Computed values

r2SCAN+rVV10 gives the reaction HfCl4 → HfCl3* + Cl* at a full inhibitor layer of diethyl sulfide (bound by Et2S → C2H5S* + C2H5*; 2.5 per nm²), less one molecule per cell, on bare Ru(0001) slab (simulation cell cross-section 1.57 nm²) (remark: an unconfirmed saddle) a reacting Hf–Cl bond distance at the saddle point of 3.47 angstrom, a reacting Hf–Ru bond distance at the saddle point of 3.13 angstrom and a reacting Cl–Ru bond distance at the saddle point of 3.76 angstrom.
r2SCAN+rVV10 predicts that the reaction HfCl4 → HfCl3* + Cl* at a full inhibitor layer of pyrrole (bound by pyrrole → C4H4N* + ½ H2; 4.0 per nm²), less one molecule per cell, on bare Cu(111) slab (simulation cell cross-section 1.48 nm²) (remark: an unconfirmed saddle; the inhibitors move aside, over an unknown barrier) has a reacting Hf–Cl bond distance at the saddle point of 3.11 angstrom, a reacting Hf–Cu bond distance at the saddle point of 3.02 angstrom and a reacting Cl–Cu bond distance at the saddle point of 2.78 angstrom.
r2SCAN+rVV10 gives the reaction HfCl4 → HfCl3* + Cl* at a full inhibitor layer of bis(dimethylamino)dimethylsilane (bound by SiMe2(NMe2)2 → SiC4H12N* + C2H6N*; 1.3 per nm²), less one molecule per cell, on bare W(110) slab (simulation cell cross-section 1.48 nm²) a reacting Hf–Cl bond distance at the saddle point of 2.83 angstrom, a reacting Hf–W bond distance at the saddle point of 2.90 angstrom and a reacting Cl–W bond distance at the saddle point of 2.55 angstrom.